{"formula": "Cu2CdTiS4", "sg": "I-42m, no. 121", "case": "-2.25% (110) biaxial strain", "xc": "DFT-PBEsol", "remark": "without LO-TO splitting", "highest zone-center phonon frequency [cm-1]": 423}
{"formula": "fluorite-type strontium chloride", "sg": "Fm-3m, no. 225", "xc": "DFT-PBEsol", "remark": "doubtful", "mean electron effective mass [m_e]": 0.37}
{"formula": "InGaSb2", "sg": "Cm", "case": "Cm order", "xc": "MACE-MPA-0 (machine-learned potential)", "formation energy [eV/atom]": -0.13}
{"formula": "ordered Sn0.125Si0.875", "sg": "Pm, no. 6", "xc": "DFT (LDA)", "remark": "without LO-TO splitting", "highest zone-center phonon frequency [cm-1]": 505}
{"formula": "Ba2NbTiO6", "sg": "P4/mmm, no. 123", "case": "+2% (110) biaxial strain", "xc": "PET-OMAD-S (machine-learned potential)", "volume [Å³/atom]": 13.5}
{"formula": "InB5P6", "sg": "Cm, no. 8", "xc": "DFT-r2SCAN", "density of states within about 0.4 eV of the Fermi level [states/eV per atom]": 0.064}
{"formula": "ordered Hf0.5Zr0.5Se2", "sg": "P-4m2, no. 115", "xc": "HSE06@PBE", "remark": "doubtful: the step to a band edge, which was taken from another method's bands, may not hold here", "calculated band gap [eV]": 0.95}
{"formula": "SrMnBi2", "sg": "I-4m2, no. 119", "case": "uniaxial strain ∥ [110]: +2.25%", "xc": "DFT-PBE", "calculated band gap [eV]": 0.00}
{"formula": "ZnAl2SnO6", "sg": "P-3m1, no. 164", "case": "+2% (0001) biaxial strain", "xc": "PBE+D3(BJ)", "strain normal to the (0001) plane [%]": -3.966}
{"formula": "ZrTiSi2", "sg": "Pmn21", "case": "+0.5% biaxial strain in the (001) plane", "xc": "rev-vdW-DF2", "density of states within about 0.2 eV of the Fermi level [states/eV per atom]": 0.289}
{"formula": "ordered Sn0.5Si0.5O2", "sg": "Cc, no. 9", "case": "uniaxial strain ∥ [100]: -1.5%, transverse dimensions constant", "xc": "DFT-r2SCAN", "remark": "doubtful", "hole mass (harmonic mean over directions) [m_e]": 5.091}
{"formula": "NaAlNBr", "sg": "R3m, no. 160", "case": "at 1 gigapascals", "xc": "DFT-PBEsol", "volume [Å³/atom]": 22.1}
{"formula": "zinc-blende cuprous chloride", "xc": "DFT-PBEsol", "birefringence (extraordinary less ordinary index)": 0.000}
{"formula": "GaAl2AsSb2", "sg": "P3m1, no. 156", "xc": "DFT-PBE", "remark": "without LO-TO splitting", "highest zone-center phonon frequency [cm-1]": 324}
{"formula": "ScBN2", "sg": "R3m, no. 160", "case": "lattice parameters set to AlBN2 values", "xc": "DFT-PBE", "lowest optical phonon at the zone centre (negative if imaginary) [cm⁻¹]": 133.5, "mean electronic relative permittivity": 7.872, "long-wavelength refractive index (mean over directions)": 2.806, "birefringence (extraordinary less ordinary index)": -0.032}
{"formula": "GaAl2PAs2", "sg": "I-4m2", "case": "+2% biaxial strain in the (001) plane", "xc": "PBE+D3(BJ)", "calculated smallest direct gap [eV]": 1.195}